r2SCAN run on wurtzite-stannite Cu₂HgGeS₄ in Pmn2₁, no. 31, neutral V_S, 2a site (0, 0.34, 0.09), S-rich conditions finished: energy of formation = 1.59 eV
r2SCAN run on brannerite-type ZnV2O6 in C2/m, neutral O vacancy, site 4i at 0.35 0 0.89, O-rich finished: energy of formation = 3.08 eV
r2SCAN+rVV10 run on anti-K2NiF4-type Ca₄Sb₂O, neutral V_O, O-rich chemical potentials finished: energy of formation = 6.79 eV
r2SCAN run on Y₂ZnS₄ in Pnma, no. 62, neutral V_S, 8d site (0.17, 0.52, 0.25), S-rich conditions finished: energy of formation = 4.11 eV
r2SCAN run on NbRh in Pmma, no. 51, neutral V_Nb, lattice site 2e, (x, y, z) = (0.25, 0, 0.05), at the Nb-rich chemical potential finished: energy of formation = 2.04 eV
r2SCAN run on Nb₂O₂(Se₂O₅)(SeO₃)₂ in Pc, no. 7, neutral V_Se, 2a site (0.67, 0.07, 0.78), Se-rich conditions finished: energy of formation = 3.40 eV
r2SCAN run on MnAuSn in F-43m, neutral Sn vacancy, Sn-rich finished: energy of formation = 2.39 eV
r2SCAN+U run on Sr₃InCrO₆ in R3̄c, no. 167, neutral V_Sr, Sr-rich chemical potentials finished: energy of formation = 7.25 eV
r2SCAN+rVV10 run on hexagonal GeSb4Te7 in P-3m1, neutral Te vacancy, site 2c at 0 0 0.22, Te-rich finished: energy of formation = 1.51 eV
r2SCAN+rVV10 run on Ga2AlSb3 in I-4m2, neutral Sb vacancy, site 2c at 0 0.5 0.25, Sb-rich (remark: ends as Ga on Sb's site beside a vacancy of Ga) finished: energy of formation = 3.13 eV
r2SCAN run on YTiSi in P4/nmm, no. 129, neutral V_Si, Si-rich chemical potentials finished: energy of formation = 3.33 eV
r2SCAN run on Pr₂NiGa₁₂ in P4/nbm, no. 125, neutral V_Ga, 4g position, fractional coordinates 0.25, 0.25, 0.34, Ga-rich chemical potential finished: energy of formation = 0.60 eV